Calculated properties

wurtzite GaN (space group P63mc), As on N's site by r2SCAN with HSE06 band edges → 0–0 transition energy for electron capture starting from charge state +1 2.41 eV, relaxation energy E$_{rel}$ (electron capture, initial charge +1) 0.39 eV, mean phonon energy ħω for electron capture at q = +1 61 meV, Huang–Rhys factor (lower bound) for electron capture in the +1 charge state 6.3, classical barrier for nonradiative electron capture in the +1 charge state 2.63 eV, emission FWHM at 300 K for electron capture in charge state +1 0.40 eV
amorphous 2:1:2 indium-gallium-zinc oxide, In atom (neighbours O at 2.14, 2.14, 2.15, 2.16 and 2.18 Å; nearest metal Zn at 2.93 Å; 4.56 Å from the defect) at an O vacancy (charge +1; the missing O was bonded to 2 In and 1 Zn; nearest metals In at 2.0 Å, In at 2.1 Å, Zn at 2.3 Å, Zn at 2.9 Å and Ga at 3.6 Å) by HSE06 on r2SCAN geometries (remark: not checked against measurements; a learned potential made the glass; it may ionize in a larger cell; this method's Ga and In couplings were 30 to 70% too small in two measured radicals; the isotropic part lacks core polarization; this form is never the stable one in HSE06) → ¹¹⁵In isotropic hyperfine coupling constant 108 MHz, principal hyperfine parameter A$_{ii}$ of ¹¹⁵In (smallest in magnitude) 107 MHz, intermediate-magnitude principal value of the ¹¹⁵In hyperfine tensor 108 MHz, ¹¹⁵In A-tensor principal value (largest by absolute value) 109 MHz
HCHO* dissociation to CH$_{2}$* + O* at the (111) surface of nickel by optB88-vdW//rev-vdW-DF2 (remark: not checked against measurements) → surface reaction energy ΔE, each adsorbate in its own cell -0.46 eV
pristine Ru(0001), inhibitor layer of trichloro(propyl)silane (bound by Si(nPr)Cl3 → SiC3H7Cl* + 2 Cl*), in-plane cell area 1.57 nm² by r2SCAN+rVV10 (remark: this method missed its lab check on layers' densities and losses; the first product reacted further) → stepwise reaction energy per added molecule for a coverage increase from 0 to 0.6 molecules/nm² -4.30 eV, stepwise reaction energy per added molecule for a coverage increase from 0.6 to 1.3 molecules/nm² -4.19 eV, stepwise reaction energy per added molecule for a coverage increase from 1.3 to 1.9 molecules/nm² -3.09 eV